DFT results

Compound, Space group, Case, Theory, Result
calcite-type VBO3, R-3c, -1.2% biaxial strain in the (0001) plane, PET-OMat-S (machine-learned potential), "strain energy 2.946 meV atom⁻¹; average in-plane normal stress (+ tensile, − compressive) -4.257 GPa"
chromium aluminum tin carbide Cr4AlSnC2, P-6m2, (0001) in-plane biaxial strain of -1.2%, PET-OMat-S (machine-learned potential), "strain energy 2.810 meV atom⁻¹; average in-plane normal stress (+ tensile, − compressive) -3.120 GPa"
Cd5S2SeTe2, I-4m2, "+2.4% strain along [001], no Poisson relaxation", SevenNet-l3i5 (machine-learned potential), strain energy 2.862 meV atom⁻¹; uniaxial stress σ (positive in tension) 1.232 GPa
Mn-Fe-Pt-Ni compound MnFePtNi, Pmmm, +1.5% [001] uniaxial strain, MACE-MPA-0 (machine-learned potential), strain energy 1.059 meV atom⁻¹; uniaxial stress σ (positive in tension) 1.697 GPa